Computed values

| compound | system | functional | remark | result |
|---|---|---|---|---|
| a 3-atom Ta cluster on α-cristobalite SiO2(101) with 2.4 OSiMe3 and 2.4 OH per nm² | lowest form found, unreacted with the surface | rev-vdW-DF2 | the same calculation in r2SCAN+rVV10 missed its lab check; an atom lies within the surface; may include a change of the surface itself; rests on an intact structure that is metastable against reacting with the surface | ΔE for detaching one adatom to infinite separation on the surface 5.24 eV |
| manganese cluster (n = 5) on a bare RuAl(110) substrate | lowest-lying isomer found, unreacted with the support | RPBE | the same calculation in r2SCAN+rVV10 missed its lab check; a larger cell may hold a lower, longer shape | ΔE for detaching one adatom to infinite separation on the surface 0.36 eV |
| 5-atom Cu cluster on the clean Si0.5Ge0.5(100) surface with a p(2x2) buckled-dimer reconstruction | lowest-lying isomer found, unreacted with the support | DFT (PBEsol) | the same calculation in r2SCAN+rVV10 missed its lab check; an atom lies within the surface; includes a change of depth between the clusters; rests on an intact structure that is metastable against reacting with the surface | ΔE for detaching one adatom to infinite separation on the surface 0.69 eV; dissociation energy into adsorbed 3-atom and 2-atom clusters 0.69 eV |